Computed values

We ran RPBE on the Σ9 (110)/(-7-78)[1-10] asymmetric tilt grain boundary in bcc Ta (remark: the same calculation in r2SCAN missed its lab check; may depend on the cell's size) and found that its grain boundary energy per unit area is 1.280 J m⁻².
When an In atom (bonded to 5 O; 3.79 Å from the defect) at interstitial H (charge -1; as H on metal; nearest metals In at 1.7 Å, In at 3.0 Å, Ga at 3.2 Å, In at 3.3 Å and Zn at 3.6 Å) in underdense amorphous InGaZnO4 of density 4.75 g/cm³ is calculated with r²SCAN (remark: such values missed their lab check, which had only other elements; a learned potential made the glass; usually not the lowest form at this charge), the QCC C_Q for In-115 is 69 MHz and the electric-field-gradient (EFG) asymmetry η is 0.69.
When the reaction Ir(acac)(CO)* → Ir(acac)* + CO* on Ir(111) (acac: acetylacetonate) is calculated with r²SCAN+rVV10//rev-vdW-DF2 (remark: this method puts whole depositions too far uphill), the ΔE_rxn (species adsorbed separately) is -0.18 eV.
When cubic TiRe in Pm-3m, no. 221 ((001) single crystal, in-plane transport perpendicular to [100], fully diffuse surface scattering (p = 0)) is calculated with r²SCAN + a Boltzmann size-effect model (remark: not checked against measurements; its bulk resistivity comes from a calculation that missed its lab check), the thin-film resistivity at 295 K and 5 nm thickness is 12.9 uOhm cm, the thin-film resistivity at 295 K and 10 nm thickness is 9.72 uOhm cm and the thin-film resistivity at 295 K and 20 nm thickness is 8.06 uOhm cm.
We ran transition-state theory on PBEsol with r²SCAN+rVV10's prefactor on a single Cu adatom at an Sn-substituted close-packed step of Cu(100), with every second edge atom replaced by Sn (remark: the same calculation in r2SCAN+rVV10 missed its lab check on barriers; the adatom is metastable, as it's lower once it enters or rearranges the surface; the added element's arrangement is assumed) and found that its single-path rate of adatom descent at the step via the hopping mechanism at 25 °C is 0.060 s⁻¹, its single-path rate of adatom descent at the step via the hopping mechanism at 100 °C is 37 s⁻¹, its single-path rate of adatom descent at the step via the hopping mechanism at 250 °C is 57000 s⁻¹ and its single-path rate of adatom descent at the step via the hopping mechanism at 400 °C is 3.3e+06 s⁻¹.
When the process CH3CF3(g) + e⁻ → CH3CF2(g) + F⁺(g) + 2e⁻ (parent molecule: 1,1,1-trifluoroethane) is calculated with CCSD(T)//ωB97X-D3(BJ), the thermochemical reaction threshold ΔE(0 K) is 22.77 eV.
When N on O's site next to Si on Hf's site in monoclinic HfO2 in P21/c (charge +3, at a 3-fold site of O, C1 symmetry, atom: the defect's Si, with 4 O and 1 N as neighbours) is calculated with r²SCAN, the maximum eigenvalue of the atom's 3×3 on-site Hessian block (all other atoms frozen) is 37.5 eV/Å², the middle eigenvalue of the on-site force-constant matrix with all other atoms held fixed is 30.0 eV/Å² and the minimum principal value of the onsite force-constant tensor Φ_ii (all other atoms clamped) is 24.0 eV/Å².
We ran ωB97M-V//r²SCAN+rVV10 on the reaction Al* + F* + Zn(C2H5)2(g) → Al(C2H5)* + ZnF(C2H5)(g) at a top Al atom (originally bonded to 2 O and 2 F) on a-Al2O3 with 7.2 F/nm² (simulation cell with a 1.11 nm² cross-section parallel to the surface) (remark: not checked against measurements; one patch of a glass that a learned potential made; the surface is metastable, as it has a lower form) and found that its reaction energy of the ligand's uptake is 0.60 eV.